Task: estimate the r²SCAN+rVV10 result for BaLaPtTe3 (Cmcm, no. 63).
Answer: plasma frequency ω_p 1.94 eV, square root of the mean-square Fermi velocity 3.08 ×10⁵ m/s, figure of merit ρ_0λ 42.0 ×10⁻¹⁶ Ω m², minimum plasma frequency 1.36 eV, Drude plasma energy (maximum over directions) 2.72 eV and resistivity scaling figure of merit ρλ for the best axis 21.6 ×10⁻¹⁶ Ω m²

Task: estimate the r2SCAN result for Zr3CN2 (P-3m1, no. 164).
Answer: T_vis of a 10 nm film 77 %, spectral extent of optical hyperbolicity 0.00 eV and interband ε_2 averaged over 800–2500 nm 2.8

Q: What does r2SCAN give for ZrTa4Mn5 (P4/mmm, no. 123)?
A: The C11 is 460 GPa, the C12 is 119 GPa, the C13 is 117 GPa, the C33 is 448 GPa, the C44 is 83.7 GPa and the C66 is 86.5 GPa.

Q: What does r2SCAN give for Sr2PdAgP2 (P-6m2, no. 187)?
A: The shortest Ag–P distance is 2.46 Å, the shortest Pd–P distance is 2.46 Å and the shortest Sr–Pd distance is 3.24 Å.

Q: What does r2SCAN give for lanthanum formate (La(HCO2)3) (R3m, no. 160)?
A: The shortest H–C distance is 1.10 Å, the shortest C–O distance is 1.25 Å and the shortest La–O distance is 2.51 Å.

Task: estimate the r2SCAN result for La2IrPd3Sn4 (P-4m2, no. 115).
Answer: Fermi-level density of states g(E_F) in the presence of SOC 0.54 per eV per atom

Task: estimate the r²SCAN+rVV10 result for Hf2VSe6 (C2/m).
Answer: formation energy -1.26 eV atom⁻¹

Task: estimate the r2SCAN result for VPt12Ga3 (P4/mmm, no. 123).
Answer: largest spin magnetic moment in an atom-centered sphere 1.29 μ_B